DFT results

BaPdTeO6 (space group P312) / r²SCAN / rms displacement at 298 K (O, c) 0.098 Å / rms displacement at 298 K (O, perpendicular to c) 0.090 Å
Cs2ThCl6 (space group P-3m1) / r2SCAN+rVV10 / rms displacement at 298 K (Cs, c) 0.165 Å / rms displacement at 298 K (Cs, perpendicular to c) 0.172 Å / rms displacement at 298 K (Th, c) 0.142 Å / rms displacement at 298 K (Th, perpendicular to c) 0.122 Å / rms displacement at 298 K (Cl, c) 0.177 Å / rms displacement at 298 K (Cl, perpendicular to c) 0.185 Å
Rb3Nb(O2)4 (space group I-42m) / r²SCAN / rms displacement at 298 K (Rb, c) 0.201 Å / rms displacement at 298 K (Rb, perpendicular to c) 0.138 Å / rms displacement at 298 K (Nb, c) 0.106 Å / rms displacement at 298 K (Nb, perpendicular to c) 0.099 Å / rms displacement at 298 K (O, c) 0.144 Å / rms displacement at 298 K (O, perpendicular to c) 0.142 Å
Ba2Gd2Si4O13 (space group C2/c) / r²SCAN / rms displacement at 298 K (Ba, a) 0.090 Å / rms displacement at 298 K (Ba, b) 0.085 Å / rms displacement at 298 K (Ba, c) 0.086 Å / rms displacement at 298 K (Gd, a) 0.069 Å / rms displacement at 298 K (Gd, b) 0.073 Å / rms displacement at 298 K (Gd, c) 0.067 Å
BaGaTeO6 (space group P-31c) / r²SCAN / rms displacement at 298 K (Ba, c) 0.086 Å / rms displacement at 298 K (Ba, perpendicular to c) 0.112 Å / rms displacement at 298 K (Ga, c) 0.099 Å / rms displacement at 298 K (Ga, perpendicular to c) 0.084 Å / rms displacement at 298 K (Te, c) 0.092 Å / rms displacement at 298 K (Te, perpendicular to c) 0.078 Å
SmF3 (space group Pnma) / r²SCAN / rms displacement at 298 K (Sm, a) 0.063 Å / rms displacement at 298 K (Sm, b) 0.061 Å / rms displacement at 298 K (Sm, c) 0.068 Å / rms displacement at 298 K (F, a) 0.090 Å / rms displacement at 298 K (F, b) 0.094 Å / rms displacement at 298 K (F, c) 0.097 Å
CdZnTeSe (space group R3m) / r2SCAN+rVV10 / rms displacement at 298 K (Cd, c) 0.137 Å / rms displacement at 298 K (Cd, perpendicular to c) 0.143 Å / rms displacement at 298 K (Zn, c) 0.131 Å / rms displacement at 298 K (Zn, perpendicular to c) 0.129 Å / rms displacement at 298 K (Te, c) 0.115 Å / rms displacement at 298 K (Te, perpendicular to c) 0.111 Å
β-YF3-type gadolinium fluoride / r²SCAN / rms displacement at 298 K (Gd, a) 0.065 Å / rms displacement at 298 K (Gd, b) 0.062 Å / rms displacement at 298 K (Gd, c) 0.070 Å / rms displacement at 298 K (F, a) 0.091 Å / rms displacement at 298 K (F, b) 0.093 Å / rms displacement at 298 K (F, c) 0.096 Å
double perovskite Sr2CaWO6 (space group P2_1/c) / r²SCAN / rms displacement at 298 K (Sr, a) 0.089 Å / rms displacement at 298 K (Sr, b) 0.090 Å / rms displacement at 298 K (Sr, c) 0.090 Å / rms displacement at 298 K (Ca, a) 0.073 Å / rms displacement at 298 K (Ca, b) 0.071 Å / rms displacement at 298 K (Ca, c) 0.070 Å
Ca2MnWO6 (space group R3) / r2SCAN+U / rms displacement at 298 K (Ca, c) 0.100 Å / rms displacement at 298 K (Ca, perpendicular to c) 0.084 Å / rms displacement at 298 K (Mn, c) 0.080 Å / rms displacement at 298 K (Mn, perpendicular to c) 0.074 Å / rms displacement at 298 K (W, c) 0.067 Å / rms displacement at 298 K (W, perpendicular to c) 0.060 Å
Ca2MgSe3 (space group Immm) / r²SCAN / rms displacement at 298 K (Se, a) 0.092 Å / rms displacement at 298 K (Se, b) 0.100 Å / rms displacement at 298 K (Se, c) 0.090 Å
Ba4Au2AsP (space group P2/m) / r2SCAN+rVV10 / rms displacement at 298 K (Ba, a) 0.126 Å / rms displacement at 298 K (Ba, b) 0.118 Å / rms displacement at 298 K (Ba, c) 0.122 Å / rms displacement at 298 K (Au, a) 0.148 Å / rms displacement at 298 K (Au, b) 0.152 Å / rms displacement at 298 K (Au, c) 0.157 Å
AgIrCl2F4 (space group C2/m) / r²SCAN / rms displacement at 298 K (Cl, a) 0.124 Å / rms displacement at 298 K (Cl, b) 0.159 Å / rms displacement at 298 K (Cl, c) 0.152 Å / rms displacement at 298 K (F, a) 0.158 Å / rms displacement at 298 K (F, b) 0.181 Å / rms displacement at 298 K (F, c) 0.181 Å
KLi2(OH)3 (space group P2_1/m) / r2SCAN+rVV10 / rms displacement at 298 K (O, a) 0.120 Å / rms displacement at 298 K (O, b) 0.120 Å / rms displacement at 298 K (O, c) 0.121 Å / rms displacement at 298 K (H, a) 0.152 Å / rms displacement at 298 K (H, b) 0.181 Å / rms displacement at 298 K (H, c) 0.149 Å
lithium tetrabromogallate (space group P2_1/c) / r2SCAN+rVV10 / rms displacement at 298 K (Li, a) 0.195 Å / rms displacement at 298 K (Li, b) 0.228 Å / rms displacement at 298 K (Li, c) 0.209 Å / rms displacement at 298 K (Ga, a) 0.133 Å / rms displacement at 298 K (Ga, b) 0.158 Å / rms displacement at 298 K (Ga, c) 0.142 Å
chromium(II,III) oxide (space group I4_1/amd) / r2SCAN+U / rms displacement at 298 K (Cr, c) 0.087 Å / rms displacement at 298 K (Cr, perpendicular to c) 0.060 Å / rms displacement at 298 K (O, c) 0.073 Å / rms displacement at 298 K (O, perpendicular to c) 0.067 Å
NaNd2IrO6 (space group P2_1/c) / r²SCAN / rms displacement at 298 K (Na, a) 0.091 Å / rms displacement at 298 K (Na, b) 0.085 Å / rms displacement at 298 K (Na, c) 0.082 Å / rms displacement at 298 K (Nd, a) 0.083 Å / rms displacement at 298 K (Nd, b) 0.071 Å / rms displacement at 298 K (Nd, c) 0.079 Å
Mg3MnO4 (space group Pmmm) / r2SCAN+U / rms displacement at 298 K (Mg, a) 0.066 Å / rms displacement at 298 K (Mg, b) 0.068 Å / rms displacement at 298 K (Mg, c) 0.066 Å / rms displacement at 298 K (Mn, a) 0.070 Å / rms displacement at 298 K (Mn, b) 0.061 Å / rms displacement at 298 K (Mn, c) 0.066 Å
AgFeV2O7 (space group P-1) / r2SCAN+U / rms displacement at 298 K (V, a) 0.076 Å / rms displacement at 298 K (V, b) 0.082 Å / rms displacement at 298 K (V, c) 0.072 Å / rms displacement at 298 K (O, a) 0.115 Å / rms displacement at 298 K (O, b) 0.113 Å / rms displacement at 298 K (O, c) 0.117 Å
Zr4ON3 (space group Cmmm) / r²SCAN / rms displacement at 298 K (N, a) 0.069 Å / rms displacement at 298 K (N, b) 0.067 Å / rms displacement at 298 K (N, c) 0.065 Å
Gd3BiO7 (space group Cmcm) / r²SCAN / rms displacement at 298 K (Gd, a) 0.076 Å / rms displacement at 298 K (Gd, b) 0.069 Å / rms displacement at 298 K (Gd, c) 0.069 Å / rms displacement at 298 K (Bi, a) 0.057 Å / rms displacement at 298 K (Bi, b) 0.054 Å / rms displacement at 298 K (Bi, c) 0.053 Å
CaTi2O5 (space group Pbam) / r²SCAN / rms displacement at 298 K (O, a) 0.091 Å / rms displacement at 298 K (O, b) 0.080 Å / rms displacement at 298 K (O, c) 0.073 Å
Ba6Te3SeS2 (space group C2/m) / r2SCAN+rVV10 / rms displacement at 298 K (Se, a) 0.110 Å / rms displacement at 298 K (Se, b) 0.111 Å / rms displacement at 298 K (Se, c) 0.112 Å / rms displacement at 298 K (S, a) 0.114 Å / rms displacement at 298 K (S, b) 0.114 Å / rms displacement at 298 K (S, c) 0.115 Å
barium cobalt vanadate (space group I4_1/acd) / r2SCAN+U / rms displacement at 298 K (O, c) 0.090 Å / rms displacement at 298 K (O, perpendicular to c) 0.090 Å
SrCu2(TeO3)2Cl2 (space group P2_1) / r²SCAN / rms displacement at 298 K (Sr, a) 0.087 Å / rms displacement at 298 K (Sr, b) 0.109 Å / rms displacement at 298 K (Sr, c) 0.115 Å / rms displacement at 298 K (Cu, a) 0.093 Å / rms displacement at 298 K (Cu, b) 0.109 Å / rms displacement at 298 K (Cu, c) 0.103 Å
tetravanadium heptoxide (space group P-1) / r2SCAN+U / rms displacement at 298 K (V, a) 0.059 Å / rms displacement at 298 K (V, b) 0.060 Å / rms displacement at 298 K (V, c) 0.059 Å / rms displacement at 298 K (O, a) 0.071 Å / rms displacement at 298 K (O, b) 0.072 Å / rms displacement at 298 K (O, c) 0.072 Å
LiFe(PO4)(OH) (space group P-1) / r2SCAN+U / rms displacement at 298 K (O, a) 0.081 Å / rms displacement at 298 K (O, b) 0.083 Å / rms displacement at 298 K (O, c) 0.089 Å
NiIn2S4 (space group Imma) / r²SCAN / rms displacement at 298 K (S, a) 0.090 Å / rms displacement at 298 K (S, b) 0.093 Å / rms displacement at 298 K (S, c) 0.090 Å
Hf2Se3S (space group Pmn21) / r2SCAN+rVV10 / rms displacement at 298 K (Hf, a) 0.080 Å / rms displacement at 298 K (Hf, b) 0.084 Å / rms displacement at 298 K (Hf, c) 0.116 Å / rms displacement at 298 K (Se, a) 0.084 Å / rms displacement at 298 K (Se, b) 0.090 Å / rms displacement at 298 K (Se, c) 0.092 Å
KMgAs (space group P4/nmm) / r2SCAN+rVV10 / rms displacement at 298 K (K, c) 0.131 Å / rms displacement at 298 K (K, perpendicular to c) 0.141 Å / rms displacement at 298 K (Mg, c) 0.116 Å / rms displacement at 298 K (Mg, perpendicular to c) 0.098 Å / rms displacement at 298 K (As, c) 0.106 Å / rms displacement at 298 K (As, perpendicular to c) 0.095 Å
K2Bi8Se13 (space group C2/m) / r2SCAN+rVV10 / rms displacement at 298 K (K, a) 0.156 Å / rms displacement at 298 K (K, b) 0.160 Å / rms displacement at 298 K (K, c) 0.147 Å / rms displacement at 298 K (Bi, a) 0.125 Å / rms displacement at 298 K (Bi, b) 0.111 Å / rms displacement at 298 K (Bi, c) 0.123 Å
Cu2SiSe3 (space group Cc) / r²SCAN / rms displacement at 298 K (Cu, a) 0.134 Å / rms displacement at 298 K (Cu, b) 0.127 Å / rms displacement at 298 K (Cu, c) 0.129 Å / rms displacement at 298 K (Si, a) 0.090 Å / rms displacement at 298 K (Si, b) 0.091 Å / rms displacement at 298 K (Si, c) 0.092 Å